* Ni_4 cluster on the bare (0001) surface of θ-TaN with Ta as the outermost layer, most favorable lying-down configuration: DFT (PBEsol) d_min(Ni-Ni) in the cluster 2.58 Å, shortest distance to a surface Ta atom 2.39 Å, Bader charge transfer from the cluster to the support (positive when the cluster loses electrons) -2.02 e, net spin magnetization of the cluster by Hirshfeld partitioning 0.0 Bohr magnetons, energy to detach the cluster from the support with its shape held frozen (positive if bound) 15.72 eV